Calculated properties

[DFT (r2SCAN)] SrBa8B6N12 [Pm-3m, #221]: volume = 18.8 Å³/atom
[DFT (r2SCAN)] Cu6Pt6Y [Immm, #71]: permittivity at 633 nm (ε1) = -6.7, permittivity at 633 nm (ε2) = 23
[r2SCAN+rVV10] Cs2InCmI6 [Fm-3m, #225]: nearest neighbours (Cm–I) = 3.05 Å, nearest neighbours (In–I) = 3.25 Å, nearest neighbours (Cs–I) = 4.46 Å
[r2SCAN+rVV10] Sn2In2RbCl7 [Imm2, #44]: electron density of states mass = 4.4 m_e, effective density of conduction states at 300 K = 2.3e+20 per cm³, distance to the next conduction band = 0.00 eV, hole mass = 0.66 m_e, hole density of states mass = 1.8 m_e, effective density of valence states at 300 K = 5.9e+19 per cm³
[r2SCAN+rVV10] Bi2Sb3 [Cm]: electrons per atom (filled shells, Sb 5p) = 3.3, band centre from the Fermi level (filled shells, Sb 5p) = -2.94 eV
[DFT (r2SCAN)] ZnTe6O13 [R-3, #148]: bulk over shear modulus = 1.59, longitudinal sound speed = 3.84 km/s, transverse sound speed = 2.25 km/s, mean sound speed = 2.49 km/s, Debye temperature = 305 K, minimum lattice thermal conductivity = 0.78 W/(m K)
[r2SCAN+rVV10] AuSeO3 [P-1, #2]: nearest neighbours (Se–O) = 1.69 Å, nearest neighbours (Au–O) = 2.00 Å
[r2SCAN+U+rVV10] RhFeI6 [P-31m, #162]: energy above hull = 70 meV/atom, density = 5.50 g/cm³, formation energy with spin-orbit coupling = -0.260 eV/atom
[r2SCAN+U] La2FeAlO6 [R-3]: quadrupole coupling size (O) = 1.59 MHz, highest NQR line (O) = 0.459 MHz
[r2SCAN+U+rVV10] Co(H2PO2)Cl·H2O [Pbca, #61]: Neel temperature = 4.9 K, mean field temperature = 15 K, Curie Weiss temperature = -8.4 K, magnon bandwidth = 3.1 meV, fastest magnon speed = 0.90 km/s
[DFT (r2SCAN)] CmHO [F-43m, #216]: sizes of spin moments (with spin-orbit coupling, Cm) = 6.20 μB
[DFT (r2SCAN)] GaIn5Y2 [Pbam, #55]: permittivity at 633 nm (ε1) = -17, permittivity at 633 nm (ε2) = 30